When a substrate-free HfO₂ film 5 cation layers thick, cut parallel to the (010) plane of the monoclinic P21/c crystal (clean surface) is calculated with LDA on r2SCAN+rVV10 geometries (remark: not checked against measurements; it may have no barrier to the lower form; only metastable), the surface energy (mean of both faces) is 2.09 J/m2, the energy relative to the bulk monoclinic (P21/c) phase is 686.7 meV per cation and the magnitude of the difference between its faces' vacuum levels is 0.04 eV.